We ran transition-state theory on RPBE//r2SCAN+rVV10 on the reaction AsHC(CH3)3* → AsH2* + CH2C(CH3)2(g) (β-hydride elimination; the group's β H atom goes to the As atom that bore the alkyl) at the two atoms of one dimer (Ge-AsHC(CH3)3 and Ge-H) on otherwise hydrogen-covered silicon (001)-(2×1) surface with a germanium top layer (2.36 nm² cell) (remark: not checked against measurements; a lower path may exist; a structure isn't fully relaxed) and found that its lg(k/s⁻¹) at 400 °C is 1.6, its lg(k/s⁻¹) at 600 °C is 4.5, its lg(k/s⁻¹) at 800 °C is 6.3 and its lg(k/s⁻¹) at 1000 °C is 7.5. We ran transition-state theory on ωB97M-V//r2SCAN+rVV10 on the reaction Ge (adatom) + Ga (top layer) → Ge (top layer) + Ga (adatom) (an adatom's exchange into the top layer) on clean GaN(11-20) (1.14 nm² cell) (remark: not checked against measurements) and found that its lg(k/s⁻¹) at 700 °C is 6.3, its lg(k/s⁻¹) at 900 °C is 7.5 and its lg(k/s⁻¹) at 1100 °C is 8.3. We ran transition-state theory on ωB97M-V//r2SCAN+rVV10 with a CCSD(T) cluster correction on the reaction N-H* + AlMe2(OiPr) → N-AlMe(OiPr)* + CH4 (first ligand exchange) on β-Si3N4(0001) with 6.0 NH2 and 6.0 NH per nm² (1.50 nm² cell) (remark: r2SCAN+rVV10 missed its lab check on barriers) and found that its log10 k_ads→TS (k in s⁻¹) at 100 °C is -7.0, its log10 k_ads→TS (k in s⁻¹) at 200 °C is -2.8, its log10 k_ads→TS (k in s⁻¹) at 300 °C is -0.1 and its log10 k_ads→TS (k in s⁻¹) at 400 °C is 1.9. When the reaction O-H* + SiMe3Cl → O-SiMe2Cl* + CH4 (first ligand exchange) on non-crystalline SiO2 with 4.1 surface OH per nm² (1.45 nm² cell) is calculated with transition-state theory on HSE06-D3(BJ)//r2SCAN+rVV10 (remark: r2SCAN+rVV10 missed its lab check on barriers; one patch of a glass that a learned potential made), the log10 k_ads→TS (k in s⁻¹) at 400 °C is -3.7.